Task: estimate the r2SCAN+U+rVV10 result for monoclinic CsCu2TcCl8 (space group C2/m, #12).
Answer: ΔEf -1.1 eV per atom

Task: estimate the r2SCAN+rVV10 result for monoclinic NaPuBr4 (space group C2/m, #12).
Answer: ΔEf -1.8 eV per atom